compound, symmetry, system, functional, remark, result
monoclinic ZrO2, P21/c, "Cl on O's site next to Sc on Zr's site, charge -1, spin 1/2, on the O site with 3 Zr at a mean 2.09 Å, about C1 symmetry, nucleus: Zr with 7 O at 2.05 to 2.30 Å, 5.6 Å from the atom with the most spin", PBEsol on HSE06 geometries, not checked against measurements, ⁹¹Zr nuclear quadrupole coupling constant (NQCC) -25.1 MHz
HZO (HfZrO₄), #7, "Cr-for-Hf substitution, polar orthorhombic phase, Hf and Zr in alternate (001) planes, charge +1, spin 1/2, about C1 symmetry, nucleus: Zr with 7 O at 2.03 to 2.30 Å, 3.33 Å from the atom with the most spin", DD-PBE0 on HSE06 geometries, not checked against measurements; may be spin-contaminated, ⁹¹Zr nuclear quadrupole coupling constant (NQCC) -31.6 MHz
ZrSiO4, I41/amd, "vacancy of O next to a vacancy of Si, charge -3, spin 1/2, about Cs symmetry, nucleus: Zr with 7 O at 2.14 to 2.30 Å, with the most spin", DD-PBE0 on HSE06 geometries, not checked against measurements, ⁹¹Zr nuclear quadrupole coupling constant (NQCC) -20.4 MHz
monoclinic HfO2, P21/c, "Lu on Hf's site next to Zr on Hf's site, charge 0, spin 1/2, about C1 symmetry, nucleus: Zr with 7 O at 2.01 to 2.27 Å, part of the defect, 3.8 Å from the atom with the most spin", PBEsol on HSE06 geometries, -, ⁹¹Zr nuclear quadrupole coupling constant (NQCC) -24.0 MHz; Voronoi atomic spin population ρ -0.002 electrons